A nearest-neighbor S(O)–Lu(Hf) pair in monoclinic HfO2 (charge +1, on the O site with 3 Hf at 2.04 to 2.14 Å, atom: Lu with 6 O at 2.09 to 2.28 Å and 1 S at 2.69 Å, part of the defect) was studied in HSE06 ΔSCF on r2SCAN geometries (remark: such values missed their lab check, which had only other elements), where its ΔE_B(Lu 4d) relative to Lu_Hf (q = -1) equals 0.90 eV.